Simulation summary

HSE06 predicts that a (110)-oriented surface of Au₃AgCu₂ in P4/mmm (8.0 Å thin film) (remark: doubtful: it includes the strain energy of another functional's geometry) has a surface energy of 1.06 J/m^2.

SCAN+rVV10 gives a neutral Pt vacancy (next to 6 Al and 3 Hf) in HfPtAl in P31m (27-atom cell, from the pure elements) (remark: doubtful: it includes the strain energy of another functional's geometry) an E_form of 4.67 eV.

HSE06 gives ZrTi₂In₅ in I4/mmm a density of electronic states g(E) within roughly 0.4 eV on either side of the Fermi level of 0.383 states/eV per atom.

PBEsol predicts that Ti₄CrGa₃ in I4/mmm has a C33 of 149.4 GPa, a C44 of 90.88 GPa, a ν (Hill average) of 0.383, a longitudinal wave velocity of the polycrystalline aggregate of 5.481 km s⁻¹, an aggregate shear-wave velocity V_S of 2.390 km s⁻¹ and a Debye temperature from elastic constants of 328.2 K.

MACE-MPA-0 (machine-learned potential) gives IrPtCo₆Si₄ in Pm an atomic volume of 11.7 A^3/atom.

HSE06 predicts that a (112̄0)-oriented surface of ordered Mg₀.₅Cd₀.₂₅Zn₀.₂₅Te in R3m (9.0 Å thin film) has a computed smallest direct gap of 2.821 eV.

HSE06 gives a (112̄0)-oriented surface of EuAuAs in P6₃/mmc (8.8 Å thin film) a maximum site-projected spin moment of 6.955 μB.

PBEsol gives the (100) surface of ZrIrCu in Cmcm (4.2 Å film) a surface energy of 2.20 J/m^2.